{"formula": "C_O near the a-Al2O3/bixbyite In2O3(001) interface", "case": "6.2 Å into the bixbyite In2O3 from interface 1", "xc": "TASK", "remark": "one site in one model; shallow levels aren't counted; a nearby site is lower; a lower state of another sort isn't counted; includes a wider rearrangement of the stack; its depth differs with its charge", "lowest-energy charge state when the Fermi level lies at the valence band edge of bixbyite In2O3 [e]": 6, "stable charge state with the Fermi level at the conduction band minimum of bixbyite In2O3 [e]": 2}